CaMgIn2 (Fm-3m), wavelength: 555, thickness: 10 by PBEsol, from the optical spectrum => plasma energy of the free electrons 5.06 eV
AlI₅ (P6₃/mcm, #193) by r2SCAN, from the optical spectrum => plasma energy of the free electrons 3.05 eV
Ni2B (I4/mcm) by r2SCAN, from the optical spectrum => plasma energy of the free electrons 5.07 eV
Hg₃Li₂ (P4/mbm, #127), wavelength: 300, thickness: 10 by PBEsol, from the optical spectrum => plasma energy of the free electrons 6.27 eV